Computed values

When Sn7Ge3PbSi (P3m1) (at a pressure of 3 GPa) is calculated with PBEsol, the DOS within ~0.4 eV of EF is 0.099 states/eV per atom.